DFT results

Compound & Space group & System & Theory & ε$_{zz}$ (z normal to the (001) plane) [%] \\
\hline
SnSi$_2$ & I$\bar{4}$m2 & biaxial ε$_∥$ = +1%, (001) plane & DFT (r2SCAN) & -0.804 \\
YFe$_2$Ga$_2$C & P4/mmm & biaxial ε$_∥$ = +1.5%, (001) plane & DFT (r2SCAN) & -0.979 \\
Na2MnSnS4 & I-4 & +1% biaxial strain in the (001) plane & hybrid DFT (HSE06) & -2.061 \\
AgPbSeF & P4/nmm & biaxial ε$_∥$ = -1%, (001) plane & DFT (r2SCAN) & 1.330 \\
SrCaS$_2$ & P4/mmm & biaxial ε$_∥$ = -1.5%, (001) plane & DFT (r2SCAN) & 0.499 \\
Ba$_2$MgF$_6$ & I4/mmm & biaxial ε$_∥$ = +1.5%, (001) plane & DFT (r2SCAN) & -1.535 \\
Ti$_2$Ni & I4/mmm & biaxial ε$_∥$ = +1.2%, (001) plane & DFT (r2SCAN) & -1.409 \\
beta-V$_2$O$_5$ & - & biaxial ε$_∥$ = +2.4%, (001) plane & r2SCAN+D3(BJ) & -2.549 \\